Calculated properties

Crystal, Space group, Case, Method, Remark, Axial hyperfine parameter b of ⁹¹Zr (defined by A∥ = a + 2b) [MHz]
monoclinic ZrO2, P21/c, "Ga on Zr's site next to a vacancy of O, charge -2, spin 1/2, on the O site with 3 Zr at a mean 2.09 Å, about C1 symmetry, nucleus: Zr with 6 O at 2.11 to 2.26 Å, with the most spin", DD-PBE0 on HSE06 geometries, "hardly checked against measurements for such a metal; the orbital term is left out, and may be large; the isotropic part lacks core polarization", 12.4
ordered Hf0.5Zr0.5O2, Pc, "complex of a substitutional C impurity at the O site and a substitutional F impurity at the O site (C_O–F_O), polar orthorhombic phase, Hf and Zr in alternate (001) planes, charge -2, spin 1/2, on the O site with 1 Hf and 2 Zr at a mean 2.11 Å and the O site with 2 Hf and 2 Zr at a mean 2.19 Å, about C1 symmetry, nucleus: Zr with 7 O at 2.08 to 2.22 Å, 3.31 Å from the atom with the most spin", DD-PBE0 on HSE06 geometries, "hardly checked against measurements for such a metal; the orbital term is left out, and may be large; the isotropic part lacks core polarization", -4.29